Calculated properties

* fcc nickel, migration of the Ni vacancy, path: a nearest-neighbour hop: RPBE migration barrier 1.06 eV
* SiClCH₃(ads) → SiCH₃(ads) + Cl(ads) on hexagonal MoSi₂(10-11) (Si termination): RPBE//rev-vdW-DF2 (remark: not checked against measurements) reaction energy for separately adsorbed reactants and products -0.36 eV
* the gas-phase reaction InH2Et → InH3 + C2H4: ωB97M-V//PBE0-D3(BJ) (remark: not checked against measurements) reaction enthalpy at 298 K 97.6 kJ/mol, Gibbs free energy of reaction at 298 K and 1 bar 61 kJ/mol, Gibbs free energy of reaction at 500 K and 1 bar 35 kJ/mol, Gibbs free energy of reaction at 700 K and 1 bar 10 kJ/mol
* hydroxylated α-Al2O3(0001), with 15.3 bridging OH per nm², reaction O-H* + AlMe2(OiPr) → O-AlMe2* + iPrOH (first ligand exchange), 1.37 nm² cell: RPBE//r2SCAN+rVV10 (remark: r2SCAN+rVV10 missed its lab check on barriers) forward barrier from the adsorbed state 0.65 eV, ΔE‡ relative to separated reactants 0.07 eV, reverse barrier from the adsorbed products 0.39 eV, overall energy barrier including desorption (largest rise from any state to a subsequent one) 0.65 eV
* elementary step H₂* → 2H* on Ru(0001) with a H precoverage of 13.8 × 10¹⁴ atoms/cm², 1.02 nm² cell: harmonic transition-state theory on r2SCAN+rVV10//rev-vdW-DF2 (remark: the same calculation in rev-vdW-DF2 missed its lab check on clean surfaces' barriers) base-10 logarithm of the per-site reverse rate constant in s⁻¹ at 300 °C and unit coverages 6.6, log10 of the reactive sticking coefficient at 300 °C, neglecting site blocking by the layer 0.0
* ligand dissociation Zn(C₂H₅)(acac)* → acac* + Zn(C₂H₅)* on the (111) facet of Cu, acac: acetylacetonate: harmonic transition-state theory on RPBE//rev-vdW-DF2 (remark: the reactant is unbound in this method, so this means little) log10 kf(200 °C) in s⁻¹ 10.4, log10 kf(300 °C) in s⁻¹ 10.9, log10 kf(400 °C) in s⁻¹ 11.2
* amorphous HfO₂ film surface with an areal OH density of 6.7/nm², reaction MoOF4 → MoOF3* + F*, 1.19 nm² cell, gas at 10 Pa: transition-state theory on optB88-vdW//r2SCAN+rVV10 (remark: r2SCAN+rVV10 missed its lab check on sticking probabilities; a higher saddle may lie on the way; includes a rearrangement of the surface; one patch of a glass that a learned potential made; other bonds change too; the adsorbed molecule has a nearly broken bond) Arrhenius activation energy of the reaction from the adsorbed state at 250 °C 0.91 eV, log10 of the first-order rate constant for reaction of the adsorbed species, in s⁻¹, at 250 °C 5.0, base-10 logarithm of the per-site forward rate in s⁻¹ at 250 °C, assuming no reverse reaction 4.2
* amorphous SiO2 with 4.1 OH per nm², inhibitor layer of trimethoxy(propyl)silane (bound by Si(nPr)(OMe)3 + H* → SiC5H13O2* + CH4O), 1.45 nm² cell: HSE06-D3(BJ)//r2SCAN+rVV10 (remark: r2SCAN+rVV10 missed its lab check on layers' densities and losses; one patch of a glass that a learned potential made; the slab has a lower form; this layer may not form) θ_sat, until sites run out or further molecules gain over 0.6 eV less than the first 2.1 molecules per nm²
* N on O's site in amorphous InGaZnO4, at an O site originally bonded to Ga at 1.83 Å, In at 2.11 Å, In at 2.18 Å, In at 2.27 Å: HISS (remark: a learned potential made the glass; not checked against measurements, and a related check on crystals missed; one site in one model) (+1/−1) thermodynamic transition level below the conduction band edge 1.39 eV, (+1/−1) thermodynamic transition level above the valence band edge 2.00 eV
* gas-phase dissociation Rh(MeCp)(C4H6) → Rh(MeCp) + 1,3-C4H6, ligand: butadiene: PBE0-D3(BJ)//ωB97X-D3(BJ) (remark: not checked against measurements) BDE at 0 K 3.35 eV
* amorphous MoO3 with 4.1 OH per nm² (a model of molybdenum's native oxide), reaction Ru(dmbd)(CO)3 → C9H9O3Ru* + H* (by C-H scission; Ru(dmbd)(CO)3 = tricarbonyl(2,3-dimethylbutadiene)ruthenium), 1.46 nm² cell, gas at 10 Pa: transition-state theory on optB88-vdW//r2SCAN+rVV10 (remark: r2SCAN+rVV10 missed its lab check on sticking probabilities; an electron probably moves on adsorption; from a constrained structure, not a true saddle; one patch of a glass that a learned potential made; with estimated vibrations) log10 of the first-order rate constant for reaction of the adsorbed species, in s⁻¹, at 250 °C 0.7
* Lu-doped wurtzite AlN with Lu on 16.7% of cation sites, (0001) film at +3% biaxial strain, one quasi-random Al40Lu8N48 cell, single domain: LDA (remark: the same calculation in r2SCAN+rVV10 missed its lab check) substrate-clamped piezoelectric constant d33,f in the out-of-plane direction 13.56 pm/V
* the gas-phase reaction Sb(NEt2)3 → SbH(NEt2)2 + EtN=CHMe: CCSD(T)//PBE0-D3(BJ) (remark: not checked against measurements) reaction enthalpy at 298 K 89.2 kJ/mol
* niobium disilicide in P6₂22, Cᵢ defect: PBEsol (remark: not checked against measurements) formation energy above that of the most favorable C site, at the Nb-rich extreme where the formation energy of a native defect falls to zero 0.57 eV, formation energy above that of the most favorable C site, at the Si-rich extreme where the formation energy of a native defect falls to zero 0.02 eV, E_f − E_f,min for C sites at mid-range chemical potentials 0.00 eV
* HF adsorbed on bare Ir(111), coverage 0.98 per nm², intact: r2SCAN+rVV10 (remark: this method missed its lab check) adsorption energy, defined as E(adsorbate/surface) − E(surface) − E(free adsorbate) -0.23 eV
* bare RuAl(110), surface Ru atom (bonded to 6 Al and 4 Ru, and to 2 Cl of the adsorbate; 0.1 Å above the adsorbate-free surface's top heavy atom) beside reacted PCl3 (split into P (on Al and Ru) and 3 × Cl (on Al and Ru)), coverage 1.00 per nm²: PBEsol ΔSCF on r2SCAN+rVV10 geometries (remark: its lab check passed, but had no case like this; other products may be lower) ΔEB(Ru 3d5/2) relative to the substrate line 0.09 eV
* a-Si₃N₄ surface bearing 4.3 NH₂ groups and 4.3 NH groups per nm², bis(ethylbenzene)molybdenum adsorbed on a full inhibitor layer of butanal (bound by butanal → C4H8O*; 0.9 per nm²), 1.16 nm² cell: transition-state theory on ωB97M-V//r2SCAN+rVV10 (remark: not checked against measurements; crowded by its periodic images; one patch of a glass that a learned potential made; the slab has a lower form; with estimated vibrations) Arrhenius Ea for molecular desorption at 250 °C 1.19 eV, decadic logarithm of the molecular desorption rate constant in s⁻¹ at 150 °C 4.2, decadic logarithm of the molecular desorption rate constant in s⁻¹ at 250 °C 6.9, decadic logarithm of the molecular desorption rate constant in s⁻¹ at 350 °C 8.8
* gaseous InEt2(hmds), name: (bis(trimethylsilyl)amido)diethylindium (INCA-1): ωB97M-V//ωB97X-D3(BJ) (remark: not checked against measurements) first vertical ionization energy 7.94 eV, adiabatic ionization potential 7.42 eV, EA_ad 0.64 eV, vertical detachment energy (VDE) of the anion 1.64 eV
* V_O with added H near the a-Al₂O₃/a-InGaZn₄O₇ interface, 1.0 Å into the amorphous InGaZn4O7 from interface 1: HSE06 (remark: one site in one model; a lower structure may be missing; not checked against measurements) binding energy (positive if bound) relative to interstitial H 6.9 Å into the amorphous InGaZn₄O₇, Fermi level at the CBM of amorphous InGaZn₄O₇ -0.27 eV
* clean W(110) surface, inhibitor layer of butanoic acid (bound by nPrCOOH → C4H7O* + O* + ½ H2), 1.48 nm² cell, 0.7 molecules per nm²: r2SCAN+rVV10 (remark: the first product reacted further) mean interatomic distance of the C-W bonds to the surface 2.36 Å, mean interatomic distance of the O-W bonds to the surface 2.13 Å, mean Q_Bader of a molecule's largest adsorbed fragment -1.24 e, change in the cell's dipole moment from the uninhibited surface (positive if its positive end points outward) 0.32 e Å
* gas-phase reaction Nb(NtBu)F3 → Nb(NtBu)F2 + F: a collision-limit estimate on ωB97M(2)//PBE0-D3(BJ) (remark: not checked against measurements) log10 of the upper limit to the high-pressure-limit rate constant (s⁻¹) at 200 °C -47.8, log10 of the upper limit to the high-pressure-limit rate constant (s⁻¹) at 300 °C -36.3, log10 of the upper limit to the high-pressure-limit rate constant (s⁻¹) at 400 °C -28.3
* bixbyite indium oxide, Mg_In–V_In, charge 0, spin 1, on the In site with 6 O at a mean 2.18 Å and the In site with 6 O at a mean 2.19 Å, about C1 symmetry, nucleus: O with 1 O at 1.21 Å, 1.21 Å from the atom with the most spin: PBEsol on HSE06 geometries ¹⁷O isotropic hyperfine coupling constant -17.9 MHz, ¹⁷O dipolar hyperfine coupling T (A∥ = a_iso + 2T) 39.3 MHz, electric quadrupole interaction constant eQV_zz/h of O-17 -9.34 MHz, N↑ − N↓ in the atom's Voronoi cell 0.878 electrons
* nickel monoaluminide in Pm-3m, [001] step on the (110) surface, unreconstructed, one layer high, from the vicinal (210) surface with terraces 6.1 Å wide, second lowest-energy edge termination in PBEsol at midway chemical potentials, whose least coordinated atom is Ni with 8 neighbours, with 0.5 fewer Al atoms per period than the crystal and its terraces would have: RPBE on rescaled PBEsol geometries (remark: such dipoles came out smaller than the few measured ones) step dipole moment per repeat unit (positive when it reduces the work function) 0.115 D
* tungsten carbide in P-6m2, suspended (0001)-oriented film, 1.85 nm in thickness,, 13 atomic layers, both faces W-terminated: RPBE on rescaled r2SCAN geometries (remark: not checked against measurements) excess energy with respect to bulk at 0 K with metallic tungsten as the reference for surplus atoms 0.224 eV per atom, 0 K surface excess energy per nominal area with a metallic W reservoir for off-stoichiometric atoms 3.12 J/m2